DFT results

## monoclinic NbPt (space group P2/m)
PBEsol results
formation enthalpy: -0.7 eV per atom

## trigonal InO8RbW2 (space group P-3m1)
PBEsol results
formation enthalpy: -2.1 eV per atom